Simulation summary

DFT-r2SCAN gives IrRu<sub>5</sub>Nb<sub>2</sub> (space group Amm2, no. 38) a volume of 14.6 A^3/atom.
MACE-MPA-0 (machine-learned potential) gives Cr<sub>2</sub>V (space group Fd-3m, no. 227) a formation energy from the elements of 0.05 eV/atom.
MS-PBEl gives AlNiGe (space group F-43m, no. 216) (+2.4% [110] uniaxial strain) a volume of 14.8 A^3/atom.
SCAN0 predicts that KSiH<sub>3</sub> (silylpotassium) (space group P2<sub>1</sub>/m, no. 11) (lattice parameters set to RbSiH<sub>3</sub> values) has a calculated band gap of 3.85 eV.
optB86b-vdW gives ZnNaSeH (space group R-3m, no. 166) a volume of 18.3 A^3/atom.
DFT-HSE06 predicts that GaCo<sub>2</sub>Y<sub>3</sub> (space group P4/mmm, no. 123) has a lowest Γ-point phonon frequency excluding acoustic modes (imaginary reported as negative) of 84.65 cm^-1.
DFT-PBEsol gives Lu2InS (space group R-3m) a formation energy from the elements of -1.20 eV/atom.
DFT-r2SCAN predicts that GeS2 (space group P42/mnm) has a calculated density of 3.755 g/cm³, a nearest-neighbor distance averaged over all atoms of 2.326 Å, a lattice constant a of 5.935 Å, a unit-cell parameter c of 3.433 Å and a mean distance d<sub>avg</sub> of the 3 nearest atoms from the S site of 2.426 Å. Measurements on GeS2 (orthorhombic, Fdd2) find a density of 2.94 g/cm³ (single crystal).
HISS gives PtTiCuAl (space group P42/mmc) (remark: doubtful) a volume of 14.2 A^3/atom.
DFT-HSE06 gives Ag<sub>3</sub>Rb<sub>2</sub>KSb<sub>2</sub> (space group R-3m, no. 166) a calculated band gap of 1.83 eV.
DFT-r2SCAN gives Au<sub>8</sub>FeMnSc<sub>2</sub> (space group I4/mmm, no. 139) a lowest Γ-point phonon frequency excluding acoustic modes (imaginary reported as negative) of 40.42 cm^-1.
DFT-r2SCAN gives Pt<sub>2</sub>CsSe<sub>3</sub> (space group R-3m, no. 166) (remark: without LO-TO splitting) a highest-frequency Γ mode without LO–TO splitting of 225 cm^-1.